Calculated properties

formula; space group; theory; result
Nb₂Ru₅Ge; Pbam, orthorhombic; r2SCAN; "free-carrier plasma frequency 3.42 eV; Fermi-surface rms average of vF 3.14 ×10⁵ m/s; product of electrical resistivity ρ and carrier mean free path λ 14.4 ×10⁻¹⁶ Ω m²; plasma frequency along the direction where it is lowest 2.65 eV; plasma frequency along the direction where it is highest 4.01 eV; ρλ product along the best axis 9.68 ×10⁻¹⁶ Ω m²"
Pd₄Ag₃Sb; I4/mmm, tetragonal; r2SCAN; interband ε2 averaged over 800–2500 nm 28